Computed values

- α-LiAlSi2O6 (001), thickness t = 7.4 Å: r²SCAN+D3(BJ) E_vac − E_CBM 2.65 eV